Computed values

## Ba2SiSe5 in Cm, #8
r²SCAN+rVV10 results
formation energy from the elements: -1.42 eV per atom

## HfNiIrZn in I-4m2, #119
r2SCAN results
450 nm reflectance: 45 %
550 nm reflectance: 51 %
633 nm reflectance: 56 %
650 nm reflectance: 57 %

## WMn8Ru3 in P3m1, #156
r2SCAN results
net magnetic moment μ: 0.00 μ_B/atom

## BaIrAsF in P4/nmm, #129
r2SCAN results
Vzz at the Ba nucleus: -8.26 ×10²¹ V/m²
EFG asymmetry parameter η at the Ba site: 0.00
Ba NQCC (absolute value): 47.1 MHz
highest-frequency Ba NQR line: 23.6 MHz
Vzz at the As nucleus: -7.46 ×10²¹ V/m²
EFG asymmetry parameter η at the As site: 0.00

## Zr3AgN in Pm-3m, #221
r2SCAN results
avg. Bader charge (Zr): 1.34 e
avg. Bader charge (Ag): -1.90 e
avg. Bader charge (N): -2.13 e

## SrIrCu2 in R3m, #160
r2SCAN results
absorption cross section per particle volume (C_abs/V) for a small sphere immersed in water, 400 to 700 nm: 15 μm²/μm³
absorption cross section per particle volume (C_abs/V) for a small sphere immersed in water, 700 to 1350 nm: 5.0 μm²/μm³

## ZrPdZn in Immm, #71
r2SCAN results
interband contribution to ε2 at 3 eV: 14
interband contribution to ε2 at 5 eV: 8.6

## Ba5Ca4Mg2 in Pbam
r2SCAN results
avg. Bader charge (Ba): 0.71 e
avg. Bader charge (Ca): -0.16 e
avg. Bader charge (Mg): -1.44 e

## TlSc2IO8 in Cmmm, #65
r2SCAN results
electron DOS effective mass: 0.38 m_e
Nc at 300 K: 5.8e+18 cm⁻³
energy separation to the next conduction band: 2.19 eV
effective mass of a hole (m*h): 2.2 m_e
density-of-states mass md* for holes: 2.2 m_e
NV (300 K): 8e+19 cm⁻³

## Mn6CoRu in Cmmm
r2SCAN results
remark: metallic, and in good metals electrons carry most of the heat
K/μ: 1.55
longitudinal wave velocity: 5.38 km/s
S-wave velocity VS: 3.17 km/s
Debye-averaged speed of sound: 3.51 km/s
Debye temperature (ΘD): 440 K
minimum phonon thermal conductivity: 1.2 W/m·K

## Na2TlCeSe4 in P2/m, #10
r²SCAN+rVV10 results
electronic density of states at the Fermi level N(EF): 0.72 per eV per atom

## YSiSe3 in P21/c, #14
r2SCAN results
effective mass of electrons: 1.90 m_e

## Rb2Zn2TeO6 in C2/m
r2SCAN results
hole eff. mass (b direction): 1.4 m_e
mh* (6° from a): 6.7 m_e
hole mass 6° off the ab-plane normal: 38 m_e

## Mg6IrPd5 in Cmmm, #65
r2SCAN results
interband contribution to ε2 at 3 eV: 7.5
interband contribution to ε2 at 5 eV: 4.5

## Ta3AsS3 in P63/m, #176
r2SCAN results
avg. Bader charge (Ta): 1.49 e
avg. Bader charge (As): -1.28 e
avg. Bader charge (S): -1.07 e

## Nb5Bi4 in I4/m
r2SCAN results
remark: metallic, and in good metals electrons carry most of the heat
K/μ: 2.50
longitudinal wave velocity: 3.49 km/s
S-wave velocity VS: 1.78 km/s
Debye-averaged speed of sound: 2.00 km/s
Debye temperature (ΘD): 209 K
minimum phonon thermal conductivity: 0.49 W/m·K